Calculated properties

| formula | space group | case | functional | remark | result | measured |
|---|---|---|---|---|---|---|
| AlTi5Sb2 | I4/mcm | - | DFT (r2SCAN) | - | intermediate-to-maximum principal plasma frequency ratio 0.52; planar-surface αs 47 %; visible light transmission (VLT) at 10 nm film thickness 32 %; −ε′/ε″ (633 nm) 0.00; R(633 nm) 49 %; reflectance contrast between polarisations at 633 nm 1 points | - |
| Ag2GeTe3 | Imm2 | - | r²SCAN+rVV10 | - | shear modulus G 12 GPa; tensile modulus 34 GPa | - |
| 2H-SnS2 | P-3m1 | - | r²SCAN+rVV10 | - | ρ 4.39 g/cm3; signed distance to the hull of all other phases (positive above) -86 meV per atom; E_coh 3.73 eV/atom | density = 4.51 g/cm³ (hexagonal), cohesive energy = 3.49 eV per atom (heats of formation) |
| Ga2Te5(121) surface | I4/m | - | r²SCAN+rVV10 | - | E_surf 0.38 J/m2 | - |
| thortveitite-type In2Si2O7 | - | element: O, hole: whole | r²SCAN, with a whole hole | - | first inflection point of the O K-edge with a full core hole 533.0 eV; photon energy of the first O K-edge NEXAFS peak (FCH) 533.6 eV; cross-section σ at the first oxygen K-edge NEXAFS peak with a full 1s hole 0.571 Mb; position of the most intense feature in the oxygen K-edge spectrum calculated with a full 1s hole 537.6 eV | - |
| Sr3ScB3O9(3-2-12) surface | R-3 | - | DFT (r2SCAN) | - | E_surf 1.01 J/m2 | - |
| ZrTi3 | P6/mmm | - | DFT (r2SCAN) | - | ρ 5.13 g/cm3; signed distance to the hull of all other phases (positive above) 34 meV per atom; E_coh 4.90 eV/atom; electronic density of states at the Fermi level N(EF) 0.76 per eV per atom | - |
| AlCo2(11-20) surface | P-3m1 | - | DFT (r2SCAN) | - | E_surf 2.26 J/m2 | - |
| beta-Sr2SiO4 | P21/c | temperature: 300, mass of: Sr, mass: 40.1 | Boltzmann equation in r²SCAN, with Sr's mass set to 40.1 | - | Tr(κph)/3 at T = 300 K from the phonon Boltzmann equation at the r2SCAN level, with one atomic species assigned a different mass 2.44 W m-1 K-1; largest principal value of the r2SCAN BTE lattice thermal conductivity tensor at 300 K with the mass of one element artificially altered 3.06 W m-1 K-1; smallest principal component of the lattice thermal conductivity tensor at 300 K from the Boltzmann transport equation with r²SCAN and a modified mass for one element 2.06 W m-1 K-1; κL,max/κL,min at 300 K (r²SCAN, BTE, mass of one element modified) 1.48; r2SCAN BTE isotope-pure κph at T = 300 K, averaged over directions, with one element assigned a different mass 2.45 W m-1 K-1; average phonon linewidth-to-frequency ratio at 300 K from the r2SCAN Boltzmann transport equation with the mass of one element modified 2.95 % | - |
| Nb3Bi7Ba10O30 | P-1 | - | DD-r²SCANH with spin-orbit coupling | - | calculated VBM–CBM gap 1.77 eV | - |
| Tb4O4S3 | Amm2 | - | r²SCANh | 4f moments left out | magnetization M 0.00 μB per atom | - |
| chalcopyrite CuBSe2 | I-42d | temperature: 300 | hybrid DFT (HSE06) | - | lattice contribution to the thermal conductivity at 300 K, maximum over all directions (Boltzmann transport, HSE06) 7.06 W m-1 K-1; isotopically pure mean κL at 300 K (HSE06, BTE) 6.77 W m-1 K-1; relative weight of the four-phonon channel in the scattering of phonons that carry heat, from HSE06-based Boltzmann transport at 300 K 6.7 %; κ-weighted median phonon MFP (HSE06, BTE, 300 K) 101.3 nm; κL along a at 300 K (HSE06, BTE) 6.22 W m-1 K-1; lattice thermal conductivity along the b axis at 300 K from the Boltzmann transport equation with HSE06 6.22 W m-1 K-1 | - |
| Pd6Si | Cmcm | (110) surface | DFT (r2SCAN) | - | E_surf 1.46 J/m2 | - |
| ZnHg2S3 | Cmc21 | - | Boltzmann equation in r²SCAN | - | Wigner coherence term as a fraction of the total lattice thermal conductivity at 300 K (r2SCAN, Boltzmann transport) 15.14 %; highest-to-lowest directional ratio of lattice thermal conductivity κl at 300 K obtained by solving the BTE with r2SCAN force constants 1.60; r2SCAN BTE phonon thermal conductivity κph in the direction of poorest heat conduction at 300 K 0.63 W m-1 K-1; ⟨Γ/ω⟩ (phonon BTE, r2SCAN, 300 K) 4.73 %; r²SCAN-calculated mean κph at 300 K 0.77 W m-1 K-1 | - |
| Tc2ZrPa | Fm-3m | - | DFT (r2SCAN) | - | bulk modulus K 170 GPa | - |
| Zn4TeSe3 | R3m | - | AMSET without the carriers' screening of phonons (r²SCAN's bands fitted to HSE06's, with spin-orbit coupling) | - | (S²σ)_max along the best-performing axis (n-type, T = 900 K, AMSET) 5.7 μW/(cm K²); electrical conductivity σ calculated with AMSET for 10¹⁹ cm⁻³ electron doping at 900 K 127 S/cm; μe (n = 10¹⁹ cm⁻³, 900 K, AMSET) 79 cm² V⁻¹ s⁻¹ | - |
| Al2Ta(210) surface | Pnma | - | DFT (r2SCAN) | - | E_surf 1.75 J/m2 | - |
| Bi2Se2S | R-3m | - | r²SCAN+D4 | - | cell volume per atom 28.3 Å³/atom | - |
| As2Te2Se | R-3m | - | Boltzmann equation in r²SCAN+D4 | - | ⟨Γ/ω⟩ (phonon BTE, r2SCAN, 300 K) 15.70 % | - |
| WCoBa2O6 | Fm-3m | - | DFT (r2SCAN) | - | formation enthalpy -2.63 eV/atom | - |
| orthorhombic CaZrO3 | Pnma | - | DFT (r2SCAN) | - | energy separation to the next conduction band at the CBM 0.16 eV; smallest energy separation to the next band among states near the valence band maximum 0.00 eV; lowest hole effective mass in any crystal direction 1.35 mₑ; largest principal effective mass of holes 6.10 mₑ; absolute VBM offset between spin channels 0.00 eV; VB1–VB2 splitting at the VBM 0.07 eV | - |
| Al2Mg2CaN4 | Cm | - | hybrid DFT (HSE06) | - | calculated VBM–CBM gap 3.42 eV | - |
| Ti4GeSi7 | I212121 | - | DFT (r2SCAN) | - | shear modulus G 119 GPa; tensile modulus 281 GPa | - |
| Ag4MgLi | C2/m | - | DFT (r2SCAN) | - | bulk modulus K 69 GPa | - |